Calculated properties

## CdSbP (space group C2), +1% [100] uniaxial strain
HSE06 results
min. optical phonon freq. at Γ (imag. as negative): 50.86 cm⁻¹

## CsAg2Cl3 (space group Immm)
PBEsol results
mh* (harmonic average over directions): 0.938 m0
G_VRH: 8.07 GPa
isotropic Young's modulus in the Voigt–Reuss–Hill (VRH) scheme: 22.17 GPa
Poisson's ratio (Voigt–Reuss–Hill average): 0.373
isotropic aggregate VP: 2.928 km/s

## BaLa3Pd (space group I4mm)
HSE06 results
E_form: -0.19 eV atom⁻¹

## InGaBAs3 (space group Imm2)
PBEsol results
remark: without LO-TO splitting
top zone-centre optical mode: 556 cm⁻¹

## VRhGe (space group F-43m)
PBE0-1/3 results
calculated band-gap energy: 2.67 eV

## chalcopyrite copper indium ditelluride, -1% [100] uniaxial strain
r2SCAN results
min. optical phonon freq. at Γ (imag. as negative): 51.06 cm⁻¹

## TaAl (space group Cmcm)
HSE06 results
volume: 16.5 Å^3/atom

## PbSnSSe (space group R3m)
OFR2 results
volume: 26.2 Å^3/atom

## Mg2ScSn (space group P4/mmm), pressurized to 2 GPa
BEEF-vdW results
density of electronic states g(E) within roughly 0.2 eV on either side of the Fermi level: 0.379 states/eV per atom
avg. Fermi velocity vF: 6.304 10⁵ m/s

## ordered Ge0.25Si0.75 (space group R3m)
PET-OMAD-S (machine-learned potential) results
volume: 20.6 Å^3/atom

## La2PdGa (space group P4/mmm)
r2SCAN results
volume: 25.8 Å^3/atom

## VFeRhPt (space group Pmmm), +0.5% uniaxial strain along [001]
r2SCAN results
remark: doubtful
volume: 13.7 Å^3/atom

## Ta2NbSnS8 (space group Pmm2)
r2SCAN+D3(BJ) results
remark: without LO-TO splitting
top zone-centre optical mode: 395 cm⁻¹

## RuGa2 (space group Fddd), (001) plane strained biaxially by +1.5%
PBEsol+DMFT results
max. long-lived d moment (PM state): 0.041 μ_B
maximum equal-time d-shell moment: 1.468 μ_B

## LaRhNi (space group Imma)
r2SCAN results
electron-phonon coupling constant λ: 0.362
electron mean free path (EMFP) at 300 K: 4.290 nm

## CsLiPtF6 (space group P312)
r2SCAN results
volume: 17.8 Å^3/atom

## Zn2SnSiAs4 (space group I-4)
r2SCAN-L results
E_form: -0.23 eV atom⁻¹

## ScZrTaO6 (space group P42nm), (001) plane strained biaxially by +2.4%
B1WC results
calculated band-gap energy: 4.66 eV

## β-beryllium monoxide, (001) plane strained biaxially by -1.2%
PBEsol on HSE06 bands with spin–orbit coupling results
directionally averaged electron mobility at 300 K: 439.3 cm2/V·s
electron mobility at 300 K averaged over directions in the strained plane: 407.2 cm2/V·s
300 K electron mobility, perpendicular to the plane of strain: 503.6 cm2/V·s

## 2H-tungsten(IV) sulfide (space group P63/mmc), pressurized to 3 GPa
mBEEF results
calculated smallest valence-to-conduction band gap at the same k-point: 1.855 eV
lab value: WS2 (P63/mmc) at ambient pressure: smallest direct gap 1.98 eV (300 K, A exciton transition energy, exciton binding not added)

## V5Ir (space group Cmmm)
TPSS results
remark: doubtful: it includes the strain energy of another functional's geometry
E_form: -0.36 eV atom⁻¹

## HfZr2SiC4 (space group P3m1), (11-20) plane strained biaxially by -0.75%
r2SCAN results
remark: without LO-TO splitting
top zone-centre optical mode: 777 cm⁻¹

## K2AcLuSe4 (space group P2/m)
MACE-MPA-0 (machine-learned potential) results
volume: 31.9 Å^3/atom

## Nb2Ni (space group I4/mcm), ε_biax = +2.4% in the (100) plane, all other strains zero
vdW-DF3-opt2 results
density of electronic states g(E) within roughly 0.2 eV on either side of the Fermi level: 1.263 states/eV per atom

## Gd2O3 (space group C2/m), on the lattice of In2O3
HSE06 results
largest atomic spin magnetic moment: 6.881 μ_B

## TiNbWAg (space group Pmmm), same cell size and shape as TiNbWRu
rev-vdW-DF2 results
density of electronic states g(E) within roughly 0.2 eV on either side of the Fermi level: 0.829 states/eV per atom
avg. Fermi velocity vF: 4.106 10⁵ m/s

## BiTeF (space group P63mc), (0001) plane strained biaxially by +1%
r2SCAN+D3(BJ)-ATM results
calculated band-gap energy: 1.40 eV

## Pd3In (space group Pm-3m)
MACE-MPA-0 (machine-learned potential) results
volume: 16.8 Å^3/atom

## RbHBrI (space group Pm)
MS0 results
remark: doubtful
mh* (harmonic average over directions): 1.026 m0

## ordered In0.5Ga0.5S0.5Se0.5 (space group Cm), (001) plane strained biaxially by -1.5%
rev-vdW-DF2 results
strain energy Es: 2.178 meV/atom
mean biaxial stress (tension positive): -1.018 GPa

## Sc2PBi (space group P63/mmc), pressurized to 0.5 GPa
HSE06 results
volume: 22.4 Å^3/atom

## ordered BaRhSi1.5Ge1.5 (space group C2)
PBEsol results
density of electronic states g(E) within roughly 0.4 eV on either side of the Fermi level: 0.416 states/eV per atom
G_VRH: 47.78 GPa
isotropic Young's modulus in the Voigt–Reuss–Hill (VRH) scheme: 122.6 GPa
max. Γ phonon freq. (computed cell): 346.4 cm⁻¹
ΔH_mix relative to BaRhGe3 (I4mm) and BaRhSi3 (I4mm): -3.525 meV/atom
Poisson's ratio (Voigt–Reuss–Hill average): 0.283